ωB97X-D3(BJ) gives the gas-phase oxidative addition Ir(acac)(CO)2 + HI → IrH(acac)I(CO)2 (acac: acetylacetonate) (remark: the path may end in a higher isomer of the product) an Ir Hirshfeld charge (product) of 0.21 e.

ωB97X-D3(BJ) predicts that the vapor-phase reaction of the amidinate Ir(Me-amd)(CO)2 with NH3 yielding IrH(Me-amd)(NH2)(CO)2 (Me-amd: N,N'-dimethylacetamidinate) has an Ir Hirshfeld charge (product) of 0.23 e.